Simulation summary

We ran MEAM (force field) on TiV3 in P4/nmm and found that its bulk modulus B0 is 146 GPa.
When the (001) surface of ScNiGa2 in Cmcm (12.8 Å film) is calculated with PBEsol, the vacuum work function is 4.27 eV.
We ran r2SCAN on a sheet of SiS2 and found that its CBM depth below vacuum is 4.99 eV.
When the neutral Ge vacancy (site 2 of 2) in ordered Sn0.5GeSi1.5N4 in Pm (vs. pure elements, 28 atoms/cell) is calculated with revTPSS (remark: doubtful: it includes the strain energy of another functional's geometry), the energy of formation is 8.18 eV.
We ran HISS on Fe2Ge2Yb (100) in I4/mmm (7.7 Å slab) (remark: doubtful: the result may owe much to the strain of another method's geometry) and found that its net magnetic moment μ is 0.91 Bohr magnetons per atom.
When As substituting for O (site 2 of 7) in triclinic Mg2O7V2 (x_As = 3.57%) is calculated with HSE06, the theoretical HOMO-LUMO gap is 1.992 eV, the total magnetic moment per cell is 3 Bohr magnetons and the maximum local spin moment is 1.049 Bohr magnetons.
We ran HSE03 on CuFeO3SSr2 (100) in P4/nmm (5.8 Å slab) and found that its maximum local spin moment is 4.036 Bohr magnetons.
We ran r2SCAN+rVV10 on Sb substituting for Sn in HgSnAs2 in I-42d (1 in 8) and found that its substitution energy E_sub is 1.04 eV.
We ran LDA on C7Hf2Ta2V3 in R3m and found that its density of states N(E) averaged over approximately EF ± 0.4 eV is 0.379 states/eV per atom.
When the (100) surface of Gd2CoAl4Ge2 in I4/mmm (4.1 Å film) is calculated with r2SCAN, the net magnetic moment μ is 1.85 Bohr magnetons per atom.
When Ba2Bi2Sn (100) in P4/mbm (16.8 Å slab) is calculated with LDA (remark: doubtful: it includes the strain energy of another functional's geometry), the surface formation energy is 0.55 J m⁻².
When Pb substituting for Ta in D022 Al3Ta (1/9 substitution) is calculated with r2SCAN, the density of states N(E) averaged over approximately EF ± 0.4 eV is 0.265 states/eV per atom.
We ran PBEsol on Ga5Ti4V (101) in P4/mmm (8.1 Å slab) and found that its vacuum work function is 4.00 eV.
We ran PBEsol on full-Heusler GeRu2Ti (110) (10.6 Å slab) and found that its surface formation energy is 2.50 J m⁻².
We ran HISS on a neutral As antisite on the Al site in ordered In0.75Al0.25As0.75Sb0.25 in Pm (32-site supercell) and found that its theoretical largest Eg near the Fermi energy is 1.033 eV and its theoretical HOMO-LUMO gap is 1.033 eV.
We ran r2SCAN on Ge4Ni3 (001) in C2/m (4.7 Å slab) and found that its density of states N(E) averaged over approximately EF ± 0.2 eV is 0.624 states/eV per atom.
When a neutral Te antisite on the Sn site (next to 6 Te) in HfS2SnTe2 in P3m1 (vs. pure elements, 36 atoms/cell) is calculated with rev-vdW-DF2 (remark: doubtful: it includes the strain energy of another functional's geometry), the energy of formation is 0.46 eV.
We ran HSE06 on Al3Co4Ta in I4/mmm (remark: doubtful: it includes the strain energy of another functional's geometry) and found that its formation energy from the elements is -0.49 eV atom⁻¹.
When Au2Ag7InSn2 in Amm2 is calculated with HSEsol, the density of states N(E) averaged over approximately EF ± 0.4 eV is 0.273 states/eV per atom.
When CaSc4Zn5 (101) in P4/mmm (13.2 Å slab) is calculated with LDA, the vacuum work function is 3.53 eV.
We ran PBEsol on GaGeY (11-20) in P3m1 (8.2 Å slab) and found that its vacuum work function is 4.13 eV.
When a 2D slab of AgGa2S5Sb in P3m1 (number of layers: 2) is calculated with PET-OMat-S+D3(BJ) (machine-learned potential), the energy of cleavage is 0.30 J m⁻².
When the neutral Si vacancy (site 3 of 8) in CGeSi2 in Pm (vs. pure elements, 32 atoms/cell) is calculated with AM05 (remark: doubtful: it includes the strain energy of another functional's geometry), the energy of formation is 0.98 eV.
We ran PBEsol on the neutral Ga vacancy in Ga2LaRh3 in P6/mmm (36-site supercell) and found that its density of states N(E) averaged over approximately EF ± 0.4 eV is 0.537 states/eV per atom.